cubic In<sub>4</sub>BiSb<sub>3</sub> [P-43m] | MACE-MPA-0 (machine-learned potential) | min. optical phonon freq. at Γ (imag. as negative) 37.37 1/cm
trigonal TaRe<sub>2</sub>MoP<sub>4</sub> [P3m1] | GGA-PBEsol | formation energy per atom -0.53 eV/atom
monoclinic Mg<sub>2</sub>Pt [C2/c] | HISS | volume per atom 16.7 A^3/atom
orthorhombic Mg<sub>2</sub>ZnO<sub>3</sub> [Immm], +1.6% [001] uniaxial strain | GGA-PBEsol | volume per atom 9.6 A^3/atom
tetragonal AgInTe<sub>2</sub> [I-42m], under biaxial strain of -1% in the (110) plane | GGA-PBEsol | strain energy 1.020 meV/atom | average of the two in-plane principal stresses (tension taken as positive) -0.510 GPa
NiBi2 [C2/m], +1.6% uniaxial strain along [001] | PET-OMat-S (machine-learned potential) | min. optical phonon freq. at Γ (imag. as negative) 54.55 1/cm
monoclinic LiK<sub>2</sub>Rb<sub>2</sub>F<sub>5</sub> [C2/m] | GGA-PBEsol | calculated VBM–CBM gap 5.68 eV
trigonal Ga<sub>5</sub>AlN<sub>2</sub>As<sub>4</sub> [P3m1] | r²SCAN | min. optical phonon freq. at Γ (imag. as negative) 43.02 1/cm
Ag2Sb2O7 [C2/m] | GGA-PBEsol (remark: without LO-TO splitting) | highest phonon wavenumber at q = 0 (without LO–TO splitting) 784 1/cm
orthorhombic SiO<sub>2</sub> [Ibam], uniaxial strain ∥ [100]: -3.6%, transverse dimensions constant | r²SCAN | static relative permittivity 4.5 [expt.: unstrained SiO2 (amorphous, fused quartz): static permittivity 3.9 (at 1 MHz)]
trigonal Cu<sub>3</sub>Rh<sub>2</sub>Pt [P3m1] | GGA-PBEsol | min. optical phonon freq. at Γ (imag. as negative) 51.01 1/cm | phonon resistivity ρ<sub>ph</sub> perpendicular to c at T = 300 K 14.44 uOhm cm | c-axis resistivity due to electron-phonon scattering at 300 K 20.09 uOhm cm | electron-phonon coupling constant λ 0.380 | electron MFP at 300 K 5.018 nm
Pd, +3.6% [110] uniaxial strain | MACE-MPA-0 (machine-learned potential) | strain energy 6.107 meV/atom | σ (uniaxial, tension positive) 3.120 GPa
tetragonal ordered Sc<sub>0.75</sub>In<sub>0.25</sub>N [I4/mmm], -1% [001] uniaxial strain | PBEsol on HSE06 bands + spin-orbit coupling | orientation-averaged electron mobility at 300 K 394.8 cm²/(V s) | μ<sub>e</sub> along the stress axis at 300 K 83.37 cm²/(V s) | average electron mobility perpendicular to the stress at 300 K 550.5 cm²/(V s) | isotropically averaged hole mobility (T = 300 K) 154.7 cm²/(V s) | hole mobility parallel to the applied stress at 300 K 2.341 cm²/(V s) | mean hole mobility transverse to the applied stress at 300 K 230.9 cm²/(V s)
tetragonal Ir<sub>3</sub>InAl<sub>2</sub> [P4/mmm], keeping the Ni<sub>3</sub>InAl<sub>2</sub> lattice | r²SCAN | bulk resistivity at room temperature 4.4 uOhm cm
tetragonal YbCu<sub>2</sub>Si<sub>2</sub> [I4/mmm] | MACE-MPA-0 (machine-learned potential) | min. optical phonon freq. at Γ (imag. as negative) 101.8 1/cm
cubic Na<sub>3</sub>AgCl<sub>3</sub>Br [Pm-3m] | GGA-PBEsol | mean electronic dielectric constant ε<sub>∞</sub> 3.358 | directionally averaged long-wavelength refractive index 1.833 | optical birefringence (extraordinary minus ordinary) 0.000